Formula, Symmetry, Method, Remark, Energy of mixing from ScAl3 and ZrAl3 in the Pm-3m structure [meV/atom]
intermetallic Zr2ScAl9, "P-3m1, trigonal", HSEsol, doubtful: it includes the strain energy of another functional's geometry, -1.324